{"formula": "TbCr6Ge6", "sg": "Amm2", "xc": "r2SCAN", "mean Bader basin volume (Tb) [Å³]": 16.3, "mean Bader basin volume (Cr) [Å³]": 12.2, "mean Bader basin volume (Ge) [Å³]": 19.5}
{"formula": "Mg4Pd2Ga5", "sg": "P2/m", "xc": "r2SCAN", "nearest neighbours (Pd–Ga) [Å]": 2.56, "nearest neighbours (Ga–Ga) [Å]": 2.68, "nearest neighbours (Mg–Pd) [Å]": 2.69}